DFT results

When SrPbBrCl3 (space group Pmm2) is calculated with r2SCAN meta-GGA, the volume is 29.9 Å³ per atom.

We ran DFT (PBEsol) on Y2Cu2Te3S (space group Cm) and found that its calculated band gap is 0.28 eV.